Formula & Symmetry & Case & Functional & Remark & Result \\
\hline
monoclinic SrLaCdNbO$_{6}$ & #4 & (100) surface plane & r²SCAN & - & ionization potential 5.92 eV \\
trigonal Ca$_{23}$GeSb$_{8}$(BO$_{3}$)$_{8}$ & #143 & (0001) surface plane & r²SCAN & perhaps lowered by a distortion & surface energy σ 0.81 J m-2 \\